DFT results

- Al3AsGaN3 (Amm2): DFT (LDA) (remark: doubtful: it includes the strain energy of another functional's geometry) E_f -1.01 eV atom⁻¹
- Co5In (P-62m): DFT-PBEsol polycrystalline transverse sound velocity 2.729 km/s, Debye temperature Θ_D from the average sound velocity 399.4 K
- GeHfO4 (I41/amd): r2SCAN+D3(BJ) theoretical band gap 5.10 eV
- Al4AsGa2Sb5 (R3): DFT-r2SCAN CBM effective mass 0.16 m_e
- BaCaFeO5Sr (Imm2), 2 GPa: DFT-r2SCAN (remark: doubtful) lowest q = 0 optical phonon frequency ν_opt (minus sign if imaginary) 86.08 cm⁻¹
- Zn4SSe2Te (P-4m2): DFT-HSE06 theoretical band gap 2.07 eV
- Cl6InScTl2 (R3), uniaxially strained by -3% along [1-100]: LC-ωPBE theoretical direct gap E_g,dir 8.477 eV
- CGaHfSc2 (P4/mmm): DFT-HSE06 theoretical band gap 0.00 eV
- stannite CdCu2Se4Sn, biaxial ε_∥ = -1.2%, (100) plane: CHGNet 0.3.0 (machine-learned potential) strain energy 0.381 meV per atom, mean in-plane normal stress in the tension-positive convention -0.199 GPa
- CdBeSe2 (I-42d): PET-OMAD-S (machine-learned potential) bulk modulus B 62 GPa
- chalcopyrite As2SnZn, biaxial ε_∥ = -0.5%, (001) plane: optPBE-vdW (remark: without LO-TO splitting) maximum zone-center phonon frequency (no LO-TO splitting) 224 cm⁻¹
- Al4CoPt2 (R-3m): MACE-MPA-0 (machine-learned potential) bulk modulus B 158 GPa